DFT results

[vdW-DF-C09] VIr₂Zn (P4/mmm): average DOS within approximately ±0.2 eV of the Fermi level = 0.754 states/eV per atom, average Fermi velocity = 4.973 10⁵ m/s
[LDA] Sc₂IrCu (Fm3̄m), (110) biaxial strain, ε = +1.6%: average DOS within approximately ±0.2 eV of the Fermi level = 0.620 states/eV per atom, average Fermi velocity = 4.678 10⁵ m/s
[HSE] BaMgGa₃ (F222): cell volume per atom = 23.9 Å^3/atom
[SevenNet-0 (machine-learned potential)] ZrInSe (P4/nmm): minimum optical phonon frequency ω_min at the Γ point (imaginary modes negative) = 55.64 1/cm
[GGA-PBEsol] Ga₇Al (Fm3̄m): average DOS within approximately ±0.2 eV of the Fermi level = 0.398 states/eV per atom
[PET-OMat-S (machine-learned potential)] Ba₂MnZn₂P₂O₂ (I4/mmm): bulk modulus K = 59 GPa
[r²SCAN] Ir₂PtAl₄ (R3̄m): formation energy from the elements = -0.98 eV atom⁻¹
[rev-vdW-DF2] PSeCl (R3m): cell volume per atom = 22.3 Å^3/atom